Simulation summary

We ran HSE06@PBE on NbPO5 (P4/nmm, tetragonal) (ε_biax = -2% in the (001) plane) and found that its computed direct band gap is 5.753 eV.